Zr2VCo3 (R-3m) was studied in WC, where its density of electronic states g(E) within roughly 0.4 eV on either side of the Fermi level equals 1.050 states/eV per atom. Within Hartree-Fock, Ir substituting for Si (4-fold site) in BaSi4O9 (P-6c2) (1 in 8) is found to have a total spin magnetic moment of the cell of 1 Bohr magnetons and a highest spin moment of any atom of 0.749 Bohr magnetons. Within PBEsol, Fe4Ni5 (Immm) is found to have a mean atomic volume of 10.9 Å³ per atom. Within PBEsol, a neutral vacant Cl site (Va_Cl) in trigonal CsLiTeCl6 (P312) (27-site supercell, all Δμ = 0 relative to the elemental phases) is found to have an E_f of 1.90 eV.